Simulation summary

ZrO2 (space group Pca21) by r2SCAN -> distance from oxygen to the furthest atom in its first coordination sphere 2.265 Å